{"compound": "Sn3Ca2Sr2GeN4", "space_group": "Pm", "method": "PBEsol", "mean first-shell distance ⟨R⟩ for the Sn site [Å]": 2.053}
{"compound": "Sc2SrS3O", "space_group": "Cmc21", "method": "r²SCAN", "calculated Eg [eV]": 1.23}